Relaxed structures from a DFT study of a recoiling Si atom in Si2N2O; sinoite structure, axes c < b < a, bonded to 3 N and 1 O, 200-atom cell at 0 K, 31° from pointing at a bonded neighbour, on a line that passes 0.9 Å from the N atom 1.5 Å ahead

They can include metastable forms, forms that only their symmetry keeps from distorting, and reference structures, such as a clean host or a free molecule. Many lattices were held, and may come from another functional. Learned potentials proposed many of the starting structures, and made any amorphous part.

A supercell after a recoil (80 N, 40 O and 80 Si atoms), relaxed in r2SCAN:
200
Lattice="8.8825 -5.4931 9.7056 -13.3237 2.7465 4.8528 0 -10.9861 -9.7056" pbc="T T T"
O 0.009 -9.68 -7.516
Si -1.573 -10.008 -7.262
N -6.68 -9.595 -6.444
N 1.943 -10.191 -5.591
N -1.934 -10.141 -5.591
N -2.527 -7.387 -5.602
O -0.064 -12.019 -5.072
O -4.424 -9.232 -5.064
Si -5.977 -8.806 -5.053
O -0.04 -6.524 -5.064
Si -1.65 -11.674 -4.851
Si 1.49 -11.674 -4.797
Si -2.86 -8.899 -4.843
Si -1.605 -6.154 -4.842
N -6.501 -8.769 -3.366
N -1.994 -11.5 -3.18
N -11.373 -8.767 -3.203
N 2.497 -8.797 -3.172
N -2.487 -8.746 -3.171
N -10.795 -6.029 -3.178
N -6.992 -5.998 -3.176
N -2.011 -6 -3.178
N 1.924 -11.57 -3.128
O 0 -9.706 -2.689
Si -7.212 -10.104 -2.566
O -4.497 -7.002 -2.611
O -0.019 -4.235 -2.62
O 4.417 -12.434 -2.52
Si -6.089 -7.288 -2.505
Si -1.58 -10.007 -2.433
Si 1.566 -10.031 -2.4
Si -11.748 -7.254 -2.422
Si -2.894 -7.254 -2.411
Si -7.321 -4.485 -2.415
Si -1.604 -4.507 -2.414
Si 2.84 -12.802 -2.288
O -8.881 -9.519 -2.249
N -1.933 -10.135 -0.754
N -6.524 -7.479 -0.812
N 2.527 -7.421 -0.76
N -10.893 -4.666 -0.769
N -6.905 -4.675 -0.769
N 6.384 -12.919 -0.72
N 1.931 -10.175 -0.731
N -6.991 -10.069 -0.736
N -2.476 -7.378 -0.743
N -1.936 -4.648 -0.74
N -2.507 -1.912 -0.749
N 2.444 -12.976 -0.601
Si -8.661 -9.077 -0.502
O 4.439 -9.302 -0.252
O -4.416 -9.217 -0.283
O -8.915 -6.377 -0.312
O 0.054 -6.436 -0.276
O -4.424 -3.76 -0.3
O -0.034 -11.992 -0.208
O -0.053 -0.923 -0.236
O 4.372 -14.742 -0.094
Si 5.956 -14.413 0.049
Si -1.608 -11.655 -0.002
Si -5.946 -8.882 0.037
Si -2.83 -8.887 0.002
Si 2.882 -8.93 0.009
Si -10.498 -6.149 0.004
Si -7.33 -6.14 -0.007
Si -1.524 -6.141 0.004
Si 1.64 -6.149 -0.013
Si -11.795 -3.417 -0.002
Si -5.988 -3.438 0.007
Si -2.869 -3.417 0.011
Si -1.631 -0.655 0.015
Si 1.535 -11.669 0.058
Si 2.789 -14.503 0.251
N 2.687 -3.277 1.598
N -10.953 -0.521 1.626
N 6.388 -14.256 1.702
N -6.971 -11.506 1.661
N -1.982 -11.487 1.67
N 1.929 -11.467 1.713
N 7.019 -11.532 1.686
N -6.371 -8.786 1.688
N -2.508 -8.743 1.678
N 2.502 -8.744 1.679
N -6.971 -6.077 1.66
N -1.869 -6.003 1.687
N 1.982 -6.009 1.664
N -6.316 -3.386 1.66
N -11.384 -3.295 1.665
N -2.473 -3.274 1.677
N -1.953 -0.522 1.695
N -7.139 -0.784 1.756
O -4.457 -1.453 1.942
N 2.531 -14.252 1.993
O 4.49 -12.331 2.092
O -0.018 -9.65 2.117
O -4.433 -6.914 2.146
O 4.465 -6.931 2.148
O -8.87 -4.215 2.132
O 0.091 -4.101 2.148
O -4.491 -12.353 2.226
Si -2.92 -12.71 2.427
Si 6.035 -12.733 2.424
Si -1.577 -9.987 2.419
Si 1.545 -9.949 2.436
Si -6.001 -7.255 2.444
Si -2.851 -7.218 2.425
Si 2.909 -7.245 2.432
Si -10.435 -4.527 2.418
Si -7.293 -4.539 2.434
Si -1.491 -4.472 2.427
Si 1.659 -4.494 2.386
Si -11.761 -1.792 2.424
Si -2.933 -1.764 2.402
Si 2.933 -12.626 2.472
Si -7.315 -10.019 2.474
Si -5.971 -1.876 2.481
Si -7.91 0.237 2.894
N -10.954 0.868 4.044
N -2.521 -12.861 4.097
N -1.899 -10.128 4.102
N 6.952 -10.139 4.101
N 1.852 -10.049 4.122
N -6.368 -7.427 4.106
N -2.498 -7.374 4.099
N 2.557 -7.362 4.115
N 6.337 -7.406 4.104
N -6.946 -4.696 4.098
N 1.974 -4.657 4.088
N -1.839 -4.619 4.104
N -6.134 -1.969 4.09
N -11.238 -1.911 4.073
N -2.599 -1.91 4.091
N 2.391 -1.943 4.095
O -8.771 -0.511 4.109
N 2.691 -12.663 4.161
O -4.42 -9.264 4.547
O 0.019 -12.021 4.569
O 4.424 -9.295 4.603
O 0.027 -6.525 4.592
O 4.414 -3.543 4.625
O -4.397 -4.002 4.678
Si -10.313 -0.587 4.708
Si -1.55 -11.652 4.841
Si 1.569 -11.582 4.847
Si -2.86 -8.897 4.836
Si 5.993 -8.915 4.849
Si -5.954 -3.419 4.82
Si -11.805 2.11 4.827
Si -5.983 -8.931 4.86
Si 2.872 -8.881 4.866
Si -7.313 -6.181 4.855
Si 1.586 -6.16 4.871
Si -1.538 -6.146 4.85
Si -2.893 -3.454 4.851
Si 2.814 -3.43 4.917
N -2.515 -8.763 6.511
N 6.362 -8.759 6.528
N 2.503 -8.748 6.538
N -6.969 -6.061 6.533
N -1.914 -6.008 6.524
N 6.931 -6.015 6.526
N -6.33 -3.337 6.524
N -2.497 -3.247 6.52
N 1.921 -6.008 6.56
N 2.496 -3.3 6.599
N -7.125 -0.6 6.6
O -4.437 -6.885 7.002
O -4.503 -1.407 7.024
O -0.013 -9.631 7.067
O 4.425 -6.889 7.065
O 0.001 -4.144 7.101
Si -6.108 -1.76 7.175
Si -1.585 -9.992 7.279
Si -5.996 -7.254 7.278
Si -2.875 -7.242 7.257
Si 2.855 -7.247 7.32
Si 5.997 -7.25 7.288
Si -7.285 -4.523 7.258
Si -1.582 -4.483 7.284
Si -2.946 -1.749 7.264
Si -10.531 0.961 7.268
Si 1.554 -4.53 7.387
N -2.556 -7.41 8.935
N -1.986 -4.64 8.946
N -6.404 -1.921 8.934
N -2.556 -1.883 8.942
N 2.464 -7.424 8.98
N 6.852 -4.657 8.953
N 1.898 -4.706 9.078
O -0.079 -6.522 9.42
O -4.483 -3.772 9.427
Si -1.639 -6.16 9.682
Si -6.044 -3.422 9.692
Si -2.928 -3.396 9.674
Si -7.294 -0.71 9.689
Si 1.486 -6.243 9.786
N -2.593 -3.227 11.352
O -0.127 -4.319 11.806
Si -1.718 -4.499 12.071
Si -6.053 -1.762 12.146
